DFT results

DFT (r2SCAN) gives monoclinic Al2Cu8Ge [C2/m] a mean Bader charge on copper atoms of -0.37 e, a mean Bader charge on aluminum atoms of 1.53 e and a mean Bader charge on germanium atoms of -0.12 e.
r2SCAN+U predicts that rhombohedral NiTlRb2F6 [R-3] has a mean Bader charge on rubidium atoms of 0.91 e, a mean Bader charge on thallium atoms of 1.38 e, a mean Bader charge on nickel atoms of 1.48 e and a mean Bader charge on fluorine atoms of -0.78 e.
DFT (r2SCAN) gives trigonal FrK2ScP2O8 [P-3m1] a mean Bader charge on francium atoms of 0.90 e, a mean Bader charge on potassium atoms of 0.87 e, a mean Bader charge on scandium atoms of 2.21 e, a mean Bader charge on phosphorus atoms of 3.86 e and a mean Bader charge on oxygen atoms of -1.57 e.
DFT (r2SCAN) gives In3Ga [Cmcm] a mean Bader charge on indium atoms of 0.07 e and a mean Bader charge on gallium atoms of -0.22 e.
r2SCAN+rVV10 gives monoclinic C11H21N3 [Cc] a mean Bader charge on carbon atoms of 0.27 e, a mean Bader charge on hydrogen atoms of 0.04 e and a mean Bader charge on nitrogen atoms of -1.27 e.
DFT (r2SCAN) gives Bi3AlMo2O12 [C2/c] a mean Bader charge on bismuth atoms of 2.08 e, a mean Bader charge on aluminum atoms of 2.56 e, a mean Bader charge on molybdenum atoms of 2.74 e and a mean Bader charge on oxygen atoms of -1.19 e.
DFT (r2SCAN) predicts that tetragonal AmBi2O4I [P4/mmm] has a mean Bader charge on bismuth atoms of 1.83 e, a mean Bader charge on americium atoms of 2.12 e, a mean Bader charge on oxygen atoms of -1.28 e and a mean Bader charge on iodine atoms of -0.65 e.
r2SCAN+rVV10 predicts that triclinic Bi2KCl7 [P-1] has a mean Bader charge on potassium atoms of 0.89 e, a mean Bader charge on bismuth atoms of 1.76 e and a mean Bader charge on chlorine atoms of -0.63 e.
DFT (r2SCAN) gives monoclinic AlCs3Ge2O7 [C2/c] a mean Bader charge on cesium atoms of 0.87 e, a mean Bader charge on aluminum atoms of 2.56 e, a mean Bader charge on germanium atoms of 2.43 e and a mean Bader charge on oxygen atoms of -1.43 e.
DFT (r2SCAN) predicts that tetragonal SnMg2LaN [P4/mmm] has a mean Bader charge on lanthanum atoms of 1.45 e, a mean Bader charge on magnesium atoms of 1.58 e, a mean Bader charge on tin atoms of -2.33 e and a mean Bader charge on nitrogen atoms of -2.28 e.
DFT (r2SCAN) gives MgPt2Zn3 [P6/mmm] a mean Bader charge on magnesium atoms of 1.61 e, a mean Bader charge on platinum atoms of -1.33 e and a mean Bader charge on zinc atoms of 0.35 e.
DFT (r2SCAN) predicts that monoclinic Pd2Ni2Zr3Sb4 [Pm] has a mean Bader charge on zirconium atoms of 1.54 e, a mean Bader charge on nickel atoms of -0.44 e, a mean Bader charge on palladium atoms of -0.69 e and a mean Bader charge on antimony atoms of -0.59 e.
DFT (r2SCAN) gives MnCu6Ga [P-6m2] a mean Bader charge on manganese atoms of 0.68 e, a mean Bader charge on copper atoms of -0.16 e and a mean Bader charge on gallium atoms of 0.27 e.
r2SCAN+U predicts that cubic NiSr2AsO6 [Fm-3m] has a mean Bader charge on strontium atoms of 1.63 e, a mean Bader charge on nickel atoms of 1.43 e, a mean Bader charge on arsenic atoms of 2.92 e and a mean Bader charge on oxygen atoms of -1.27 e.
r2SCAN+rVV10 gives monoclinic In2Li2Se3S [C2] a mean Bader charge on lithium atoms of 0.88 e, a mean Bader charge on indium atoms of 1.21 e, a mean Bader charge on selenium atoms of -1.01 e and a mean Bader charge on sulfur atoms of -1.14 e.
DFT (r2SCAN) gives monoclinic AlMgF5 [C2/c] a mean Bader charge on magnesium atoms of 1.81 e, a mean Bader charge on aluminum atoms of 2.65 e and a mean Bader charge on fluorine atoms of -0.89 e.
r2SCAN+rVV10 predicts that Na2AgPSe4 [I-4] has a mean Bader charge on sodium atoms of 0.87 e, a mean Bader charge on silver atoms of 0.31 e, a mean Bader charge on phosphorus atoms of 0.53 e and a mean Bader charge on selenium atoms of -0.64 e.
DFT (r2SCAN) gives CoNi5Zn4 [P4/mmm] a mean Bader charge on cobalt atoms of 0.19 e, a mean Bader charge on nickel atoms of -0.21 e and a mean Bader charge on zinc atoms of 0.22 e.
r2SCAN+rVV10 gives FrGdSe2 [R-3m] a mean Bader charge on francium atoms of 0.78 e, a mean Bader charge on gadolinium atoms of 1.88 e and a mean Bader charge on selenium atoms of -1.33 e.
DFT (r2SCAN) gives BeCl2 [I41/acd] a mean Bader charge on beryllium atoms of 1.72 e and a mean Bader charge on chlorine atoms of -0.86 e.
r2SCAN+U predicts that tetragonal MoSnBiO6 [P4_2nm] has a mean Bader charge on bismuth atoms of 2.05 e, a mean Bader charge on tin atoms of 2.58 e, a mean Bader charge on molybdenum atoms of 2.65 e and a mean Bader charge on oxygen atoms of -1.21 e.
DFT (r2SCAN) predicts that monoclinic ordered Mg1.5Zn0.5Pd3 [P2_1/m] has a mean Bader charge on magnesium atoms of 1.59 e, a mean Bader charge on palladium atoms of -0.87 e and a mean Bader charge on zinc atoms of 0.43 e.
r2SCAN+rVV10 predicts that trigonal La2H2I3Cl [P3m1] has a mean Bader charge on lanthanum atoms of 1.87 e, a mean Bader charge on hydrogen atoms of -0.61 e, a mean Bader charge on iodine atoms of -0.59 e and a mean Bader charge on chlorine atoms of -0.73 e.
r2SCAN+rVV10 gives Hg(NO3)(OH) [P21/c] a mean Bader charge on mercury atoms of 1.19 e, a mean Bader charge on nitrogen atoms of 0.89 e, a mean Bader charge on hydrogen atoms of 0.65 e and a mean Bader charge on oxygen atoms of -0.68 e.